Calculated properties

LDA run on HfO2:(Sr,Ta) in the polar Pca2₁ phase, on 6.25% and 12.5% of cation sites respectively, zero pressure, one Hf26Ta4Sr2O64 SQS finished: mean static relative permittivity at constant strain = 23.6, ε11^S (static, a = long axis) = 20.5, low-frequency dielectric constant along [010], clamped cell = 27.1, ε33^S (static, polar axis c) = 23.3
HSE06 on r²SCAN geometries run on indium gallium oxide (amorphous, 1 In per 5 Ga), Ga atom (bonded to 5 O; 3.05 Å from the defect) at an O vacancy (charge +2; the missing O was bonded to 4 Ga; nearest metals Ga at 2.2 Å, Ga at 2.3 Å, Ga at 3.1 Å, Ga at 3.1 Å and Ga at 3.1 Å) (remark: such values missed their lab check; a learned potential made the glass; includes a lasting rearrangement of the glass; the sign means little, as η is near 1) finished: C_Q(⁷¹Ga) = 22.3 MHz
LDA run on Hf0.5Zr0.5O2:Er (Pca2₁, 6.25% cation-site substitution, 1.56% of O sites vacant for charge balance), (001) film, +2% biaxial strain, Hf15Zr15Er2O63 SQS cell, homogeneous polarization switching with polar and spacer layers interchanged (remark: not checked against measurements) finished: total energy change on polarization reversal with the dopant configuration frozen = 10.7 meV per formula unit, spontaneous polarisation along c, taken as half the switched charge = 46.0 μC/cm2
r²SCAN+rVV10 run on hydroxylated wz-ZnO(0001) with 5.6 bridging OH per nm², reaction O-H* + SiH3(NiPr2) → O-SiH3* + HNiPr2 (first ligand exchange), surface cell area 1.08 nm² (remark: this method missed its lab check on barriers; a barrierless path may exist; a higher saddle may lie on the way; other bonds change too; the path ends above the lowest product, and the step's own rise may be far lower; the polar slab has an unscreened field) finished: energetic span δE, max(Ej − Ei) with state j after state i, desorption included = 1.35 eV
r²SCAN molecular dynamics run on Si(111), with one H on each top Si atom, one impact of a neutral 25 eV Ar atom, incident along the normal, aimed at a point 0.1 Å from the highest Si atom, on a line that passes 0.10 Å from H 1.5 Å above the top and 0.10 Å from Si at the top, slab at 0 K, at the moment of the greatest force on the projectile (remark: one trajectory, not a mean) finished: total force on the impinging particle = 17.6 eV/Å, separation between the projectile and its nearest H neighbour = 1.27 Å, depth of the impinging particle referenced to the topmost atom of the host (positive downwards) = -2.24 Å, E_kin,proj = 15.29 eV
r²SCAN on r²SCAN+rVV10 geometries run on bare Ir(111) slab, C atom (bonded to 2 H and 2 C; one of 2 alike) of intact adsorbed (1,3-cyclohexadiene)(methylcyclopentadienyl)iridium, at a coverage of 0.98/nm² (remark: partly dissociated, with a bond stretched by over 18%) finished: ground-state Bader charge of C = 0.04 e
HSE run on interstitial O near the SiO2/Si(110) interface, depth 5.7 Å in a-SiO2 from interface 2, q = 0: 1 H and 1 O neighbours, q = -2: 1 H and 1 Si neighbours (remark: one site in one model; the defect moves or rebonds away from this site; not converged with the cell's size; this method missed its lab check; includes rebonding) finished: 1D configuration coordinate offset ΔQ, charge states 0/-2 = 10.5 amu^½ Å
LAK on r²SCAN geometries run on gallium zinc oxide (amorphous, 2 Ga per 1 Zn), Zn atom (bonded to 4 O; 3.26 Å from the defect) at an O vacancy (charge +2; the missing O was bonded to 3 Ga; nearest metals Ga at 2.7 Å, Ga at 2.7 Å, Ga at 3.3 Å, Zn at 3.3 Å and Ga at 3.3 Å) (remark: such values missed their lab check; a learned potential made the glass) finished: ⁶⁷Zn quadrupolar coupling constant C_Q = 40.3 MHz
r²SCAN+rVV10 run on hydroxylated (-111)-oriented monoclinic HfO2 surface with 2.3 × 10¹⁴ terminal and 2.3 × 10¹⁴ bridging OH per cm², band of the symmetric Hf-O stretch of O bonded to two Hf and Mo (mixed with the antisymmetric Mo-F stretch of F bonded to Hf and Mo; Hf-O stretch of OH bonded to two Hf; one mode per cell) at the reacting site before the step O-MoF5* + H2O → O-MoF4(OH)* + HF (earlier: MoF6 binds at O-H and loses F as HF), 1.3 nm² supercell (remark: such values missed their lab check in r2SCAN+rVV10; other bonds also changed, which the equation doesn't show; less sure, as it couples to atoms that were held) finished: harmonic vibrational frequency = 433 cm^-1, harmonic frequency ω of the deuterated analog (D for H) = 431 cm^-1
r²SCAN run on Ti2CN (I41/amd, tetragonal), migration of the Au interstitial, chemically ordered alloy finished: q_Bader(Au) at the transition state = -0.08 e, magnetic moment of Au at the transition state = 0 Bohr magnetons, transition-state relaxation volume = 29.2 Å^3, d_min(Au-N) at the TS = 1.93 Å, d_min(Au-C) at the TS = 1.95 Å, d_min(Au-Ti) at the TS = 2.19 Å
r²SCAN + Kubo-Greenwood on PBEsol geometries run on NiAl (Pm-3m, cubic), Nb randomly substituted for Al, 11.8 per 100 lattice sites, i.e. 24% of the Al sublattice, ferromagnetic initialization, static lattice, directionally averaged, two-current model (remark: spin mixing could raise it; this functional tends to overestimate metals' moments) finished: residual (zero-temperature) resistivity = 114 micro-ohm cm, residual resistivity per unit defect concentration = 9.7 μΩ cm per % of sites
HSE06//r²SCAN+rVV10 run on HCl-adsorbed hydroxylated hexagonal La2O3(0001) (6.7 HCl nm⁻², rearranged OH termination), surface unit cell of 1.20 nm² (remark: a rebuilt layer, which a real surface needn't reach) finished: vacuum level shift relative to the unmodified surface, referenced to the electrostatic potential deep in the slab = 2.03 eV
r²SCAN run on Ni substitution for Si at the (112)[1-10] symmetric tilt GB in C11b-type WSi2, A = 0.82 nm² per solute (remark: not checked against measurements; the solute relaxes over 1 Å off that site) finished: solute segregation energy to the energetically preferred site from a substitutional site in bulk WSi2 (negative if bound) = -0.95 eV
rev-vdW-DF2 on r²SCAN+rVV10 geometries run on one Ne atom on free-standing monolayer 1H-WS2 with a vacancy of one W and three of its S neighbours (cut from the upper face) (remark: r2SCAN+rVV10 missed its lab check on the few such cases measured; the defect has reconstructed, with an atom moved to another site) finished: E_ads in the upper-side physisorption well (negative = bound) = -0.054 eV, adsorption energy (in its physisorption well on the way out below, negative if bound) = -0.059 eV
rev-vdW-DF2 run on 3-atom Zn nucleus on a substrate-free MoS2 monolayer with one S vacancy for every 16 top S sites, non-reacted adsorption configuration (remark: the same calculation in r2SCAN+rVV10 missed its lab check; only one of the forms has an atom in the vacancy; the flat form isn't level) finished: energy of the non-flat (heaped or upright) geometry referenced to the flat-lying geometry = -1.11 eV
r²SCAN run on α-Ga2O3 (R-3c) with a 2.08% H fraction on the O sublattice (1.3×10²¹ cm⁻³), without spin-orbit coupling, periodic arrangement of neutral dopant atoms, undoped bulk r2SCAN cell dimensions (remark: not checked against measurements) finished: εF − εc for the undoped host with a jellium background at matched electron concentration = 1.284 eV
RPBE on rescaled rev-vdW-DF2 geometries run on boron in-diffusion at the stepped Rh(211) surface, θ_B = 1.4 atoms/nm², lowest surface minimum → lowest subsurface minimum ≤ 2.15 Å deep (remark: not checked against measurements) finished: overall activation energy (no ZPE) = 1.01 eV
TASK run on O atom in an interstitial position near the boundary between orthorhombic Hf0.5Zr0.5O2(100) and amorphous Al2O3, 0.6 Å into the orthorhombic Hf0.5Zr0.5O2 from interface 1, bonded to 1 Al + 1 Hf + 1 O + 1 Zr at charge +2, bonded to 1 Al + 1 Hf + 1 Zr at charge -2 (remark: one site in one model; the defect moves or rebonds away from this site; the same calculation in HSE06 missed its lab check) finished: trap level Et(+2/0) referenced to EV of orthorhombic Hf0.5Zr0.5O2 = 0.69 eV, trap level Et(0/-2) referenced to EV of orthorhombic Hf0.5Zr0.5O2 = 1.51 eV
HSE run on anatase (TiO2), vanadium-for-Ti substitution, charge -1, spin 1, about C2v symmetry, nucleus: O with 1 V at 1.93 Å and 2 Ti at 1.94 to 1.95 Å, 1.93 Å from the atom with the most spin finished: oxygen-17 hyperfine interaction tensor eigenvalue closest to zero = -0.78 MHz, ¹⁷O HFC principal value Aii (second largest in magnitude) = 3.54 MHz, ¹⁷O principal hyperfine coupling constant (largest in magnitude) = 6.34 MHz, core-polarisation term of the isotropic ¹⁷O HFCC = -1.35 MHz
a mean-field microkinetic model on RPBE//rev-vdW-DF2 (worse than guessing on published processes) run on TiSi2 thermal ALD using TiBr4 as the first precursor and SiH3N(CH3)2 as the second, on the Si/Ti-terminated C54-TiSi2(131) substrate (a < b < c), doses: 10 Pa for 2 s then 100 Pa for 10 s, with 5 s purges (remark: this model missed its lab check; saturation is unsure, as dense layers rebuild the surface; no growth of TiSi2; that may be false, as this functional puts deposition too far uphill) finished: net GPC (Si, 200 °C) = 0.00 atoms/nm², net GPC (Ti, 200 °C) = 0.00 atoms/nm²
r²SCAN on HSE06 geometries run on antiferrodistortive SrTiO3, Ir-for-Ti substitution, charge +1, spin 1, about C1 symmetry, nucleus: O with 1 Ir at 1.96 Å, 1 Ti at 2.00 Å and 2 Sr at 2.65 to 2.75 Å, 1.96 Å from the atom with the most spin, mean of 2 alike (remark: some of the distortion may be the host's own; in a test radical the isotropic part was over 25% off the all-electron value) finished: ¹⁷O isotropic hyperfine coupling constant = -4.10 MHz, A_dip(¹⁷O) (A∥ = A_iso + 2A_dip) = -5.68 MHz
r²SCAN+rVV10 on rescaled r²SCAN geometries run on Mo2C (Pbcn, orthorhombic), S interstitial, host C forced off its site and replaced there by S, exposed to 1 bar S2 gas, compound formation suppressed (remark: not checked against measurements; the lowest interstitial has a host atom off its site, which may take a high barrier to reach; in the undisturbed crystal it would dissolve less, bind to vacancies more strongly and perhaps move faster) finished: base-10 logarithm of the solid solubility of sulfur at 100 °C in atoms per matrix atom = -35.6, base-10 logarithm of the solid solubility of sulfur at 400 °C in atoms per matrix atom = -22.0, base-10 logarithm of the solid solubility of sulfur at 800 °C in atoms per matrix atom = -15.6
r²SCAN run on Ni3Si (Pm-3m), dissolved Y, rich limits set by the pure elements or spontaneous vacancies, ignoring other compounds (remark: this method missed its lab check) finished: activation energy for Ni-vacancy-mediated diffusion at equilibrium under Ni-rich conditions, referenced to the most stable site = 4.20 eV, equilibrium activation energy for diffusion by the Ni vacancy mechanism, relative to its most stable site (Si-rich limit) = 1.60 eV
HSE06-D3(BJ)//r²SCAN+rVV10 run on (110) MgF2 surface, ligand transfer F* + SiHCl(CH3)2 → H* + SiFCl(CH3)2, which hands H to a top Mg atom (originally bonded to 5 F), surface unit cell of 1.58 nm² (remark: not checked against measurements) finished: E_ads of the reactant prior to reaction (more negative = stronger binding) = -1.07 eV, ΔE_rxn (separated reactants → adsorbed products, before desorption) = 0.56 eV
rev-vdW-DF2 on r²SCAN+rVV10 geometries run on a-C:H (36 at.% H, C96H54), reaction C=C + HCl → C(Cl)-CH of one molecule with one C=C bond, at one 1.37 Å bond picked for a low product, with the attacked C bonded to 1 H and 2 C, and the double bond's other C to 3 C at angles of 108° and 127° to the bond (remark: not checked against measurements; the glass is a bond-switching model; other bonds change too; the molecule is no longer intact at the start) finished: insertion energy of the intact molecule from the gas phase to a site beside the bond in the empty glass = -1.13 eV
RPBE ΔSCF on r²SCAN+rVV10 geometries run on pristine CoSi2(111) terminated by a complete Si–Co–Si triple layer, surface Co atom (bonded to 7 Si, and to Hf of the adsorbate; 0.5 Å below the adsorbate-free surface's top heavy atom) beside intact adsorbed HfI4, at a coverage of 0.91/nm² (remark: its lab check passed, but had no case like this; at best metastable, as a reacted form is lower) finished: Co 2p3/2 core-level shift with respect to the substrate line = 0.17 eV
r²SCAN run on rutile SnO2, Tc-for-Sn substitution, energetically preferred configuration in each charge state (remark: not checked against measurements) finished: relaxation volume of the defect with charge 0 = -2.6 Å^3
r²SCAN ΔSCF on HSE06+D3(BJ) geometries run on amorphous HfO2 film on a monolayer of WS2, Hf atom (bonded to 5 O at 1.97 to 2.11 Å; 3.2 Å from the defect's centre; 2.1 Å into the amorphous HfO2 from the interface) at an O dangling bond (backed by one Hf) (charge +1; 2.5 Å into the amorphous HfO2 from the interface) in a stack (remark: atoms' shifts narrowly missed their lab check; one small model of the interface; atoms move off their sites; the frozen core made Hf's shifts 21% too large in test molecules) finished: Hf 4f CLS vs. the same atom with the defect absent = 0.07 eV
LAK on r²SCAN geometries run on Si (Fd-3m) with S on 3.12% of the Si sites (1.5×10²¹ cm⁻³), periodic array of neutral dopants, at the undoped r2SCAN lattice, no spin-orbit coupling (remark: not checked against measurements; its carriers are neither clearly free nor bound) finished: calculated VBM-referenced mean energy of the in-gap impurity band (IB) = 1.18 eV, calculated lower edge of the in-gap impurity band relative to the VBM = 0.70 eV, calculated upper limit of the impurity-induced band of gap states above the valence band maximum (VBM) = 1.40 eV, in-gap impurity band (IB) occupancy = 97 %, S-projected weight of the in-gap impurity band = 15 %, contribution from the neighbours of S to the impurity band in the band gap = 39 %
r²SCAN on HSE06 geometries run on alpha-Al2O3 (R-3c, rhombohedral), vanadium-for-Al substitution, charge -1, spin 3/2, about C3 symmetry, nucleus: Al with 6 O at 1.88 to 1.96 Å, 2.63 Å from the atom with the most spin (remark: the isotropic part lacks core polarization) finished: a_iso(²⁷Al) = -1.89 MHz, b(²⁷Al) = (A∥ − A_iso)/2 = 0.99 MHz
HSE run on ordered Ga0.25Al0.75P (P-43m, cubic), Ni-for-Al substitution, chemically ordered alloy finished: minimum Ni–P interatomic distance in charge state 0 = 2.29 Å, distance of the Ni atom from the lattice site, charge 0 = 0.01 Å, minimum Ni–P interatomic distance in charge state -1 = 2.32 Å, distance of the Ni atom from the lattice site, charge -1 = 0.13 Å, minimum Ni–P interatomic distance in charge state -2 = 2.30 Å, distance of the Ni atom from the lattice site, charge -2 = 0.02 Å
HSE06 on r²SCAN geometries run on indium zinc oxide (amorphous, 2 In per 1 Zn), Zn atom (bonded to 4 O at 1.95 to 2.14 Å), pristine, quenched model 7 (remark: such values missed their lab check; a learned potential made the glass) finished: ⁶⁷Zn quadrupolar coupling constant C_Q = 33.2 MHz